First-principles data

Formula; Symmetry; System; Functional; Remark; Result
WC-type molybdenum mononitride; P6̄m2; +1% axial strain in the [11̄00] direction; PBEsol; without LO-TO splitting; highest zone-center phonon frequency 503 cm-1
PdNb₂Te₆; -; sheet, under an in-plane biaxial strain of +1.5%; r2SCAN; -; calculated band gap 0.00 eV